## Li3NbO4 [Pmn21]
HSE06 results
E_f: -2.50 eV/atom

## RbNaCu6S4 [P-3m1]
r²SCAN results
E_f: -0.55 eV/atom

## Al₅CoSc [I4/mmm, tetragonal]
r²SCAN results
E_f: -0.41 eV/atom

## Sr4Fe4O11 [Pmmm]
r²SCAN results
E_f: -2.31 eV/atom

## CdNa₂S₂ [Iba2, orthorhombic]
r²SCAN results
E_f: -1.08 eV/atom

## Al₄RhNi [R3̄m, rhombohedral]
PBE results
E_f: -0.55 eV/atom

## TlGd₂CaN [P4/mmm, tetragonal]
r²SCAN results
E_f: -1.00 eV/atom

## BaSi₃P₄S [I2₁2₁2₁, orthorhombic]
r²SCAN+rVV10 results
E_f: -0.56 eV/atom

## CuS [R-3m]
r²SCAN results
E_f: -0.28 eV/atom
observed: CuS (covellite, P63/mmc): formation enthalpy -53.1 kJ/mol (298.15 K)

## CoCrAs [P4/nmm, tetragonal]
PBE results
E_f: -0.15 eV/atom

## Ca₆Na₂O₇ [P3̄m1, trigonal]
r²SCAN results
E_f: -2.80 eV/atom

## ULa₂O₆ [C2/m, monoclinic]
r²SCAN results
E_f: -3.68 eV/atom

## YB [Cmcm]
r²SCAN results
E_f: -0.45 eV/atom

## AlNaTe₂ [I4/mcm, tetragonal]
r²SCAN+rVV10 results
E_f: -0.81 eV/atom

## BeFe₄Si₄ [I4mm, tetragonal]
r²SCAN results
E_f: -0.26 eV/atom

## InHg₂AgS₄ [Cm, monoclinic]
r²SCAN results
E_f: -0.37 eV/atom

## Fe₉Li₁₀O₁₉ [P1̄, triclinic]
r²SCAN+U results
E_f: -1.93 eV/atom

## Mn₂CoCuSe₄ [I4̄, tetragonal]
r²SCAN results
E_f: -0.58 eV/atom

## TaHf₂N₃ [P6₃/mmc, hexagonal]
r²SCAN results
E_f: -1.63 eV/atom

## TaB₂ [P6̄m2, hexagonal]
r²SCAN results
E_f: -0.57 eV/atom
observed: TaB2 (P6/mmm): formation enthalpy -209.2 kJ/mol (298 K)

## LiY2AlSi2 [P-62m]
r²SCAN results
E_f: -0.59 eV/atom

## Fe₂SrSi₂O₈ [P3̄, trigonal]
r²SCAN+U results
E_f: -2.63 eV/atom

## MnKTe₂ [I4̄m2, tetragonal]
PBE results
E_f: -0.45 eV/atom

## CONBr [Cm]
r²SCAN+rVV10 results
E_f: -0.03 eV/atom

## U3BiN [Pm-3m]
r²SCAN results
E_f: -0.57 eV/atom

## ScHS [P4/nmm, tetragonal]
HSEsol results
E_f: -1.51 eV/atom

## WNb₂C₃ [P6₃/mcm, hexagonal]
r²SCAN results
E_f: -0.10 eV/atom

## Be₃K₂S₄ [Ibam, orthorhombic], spin-restricted
PBE results
E_f: -1.14 eV/atom

## FeCs₂Br₆ [Fm3̄m, cubic]
r²SCAN+rVV10 results
E_f: -1.26 eV/atom

## Ta₂Ba₂Ra₂O₉ [P3̄m1, trigonal]
HSE06 results
E_f: -2.95 eV/atom

## SrBe₂P₂O₈ [R3, rhombohedral]
r²SCAN results
E_f: -2.87 eV/atom

## PdAg₂Cl₆ [R3̄, rhombohedral]
r²SCAN+rVV10 results
E_f: -0.67 eV/atom